Calculated properties

* Ba10La2Cu3O6N6 in Immm: PBEsol surface energy of the most stable facet and termination 0.25 J m-2
* CsSc4Se6 in P2/m: PBEsol surface energy of the most stable facet and termination 0.17 J m-2, work function ϕ of the energetically favoured termination of the easiest-to-form crystal face 1.28 eV
* HfB12 in Fm-3m: r2SCAN surface energy of the most stable facet and termination 2.38 J m-2, work function ϕ of the energetically favoured termination of the easiest-to-form crystal face 4.50 eV
* Nb2W3Ir in P4/mmm, element: Ir: r2SCAN surface energy of the most stable facet and termination 2.42 J m-2, work function ϕ of the energetically favoured termination of the easiest-to-form crystal face 4.46 eV